First-principles data

According to RPBE on r2SCAN geometries, Pd-site Si in amorphous Pd$_{80}$Si$_{20}$ (arithmetic mean over sites) (remark: not checked against measurements; a learned potential made the glass; some hops differ from the host atom's; only 2 sites gave a value; sites were chosen for an easy hop of the host's atom) has an E$_{bind}$ to an adjacent Pd vacancy (> 0 for attraction) of 0.40 eV.